Computed values

formula & symmetry & method & remark & result \\
\hline
hexagonal Si$_{3}$N$_{4}$(10$\bar{1}$0) on TiO$_{2}$(100) (P4$_{2}$/mnm), coincidence cell 2 & - & r2SCAN+rVV10 & - & work per unit area to separate the interface into two free surfaces 1.45 J/m²; shortest nearest-neighbor distance across the interface 1.68 Å; interface dipole barrier 1.49 eV \\
hexagonal TaS$_{2}$(0001) on cubic ZrRu(110) & - & r2SCAN+rVV10 & - & work per unit area to separate the interface into two free surfaces 2.60 J/m²; shortest nearest-neighbor distance across the interface 2.31 Å; Φ(TaS$_{2}$) − Φ(ZrRu) 1.75 eV \\
zircon-type ZrSiO$_{4}$(110) with a tetragonal TiSb$_{2}$(110) overlayer & - & r2SCAN+rVV10 with HSE06 band edges & this method failed a lab check: a barrier's change between two metals on one substrate & electron Schottky barrier 1.89 eV; hole Schottky barrier 4.60 eV \\
inverse spinel Mg$_{2}$SnO$_{4}$ & Imma, No. 74 & DD-r2SCANH with spin-orbit coupling & - & offset of the lowest direct gap above the band gap computed with DD-r²SCANH 0.00 eV \\